r2SCAN run on low-density amorphous InGaZnO4 (5.53 g/cm³), O atom (neighbours Ga at 1.85 Å (which has 4 O), Ga at 1.87 Å (4 O), Zn at 1.96 Å (4 O)), defect-free, quenched sample 4 (remark: not checked against measurements; a learned potential made the glass) finished: O 1s binding energy shift in the initial-state approximation, relative to the O mean in the pristine film = 0.46 eV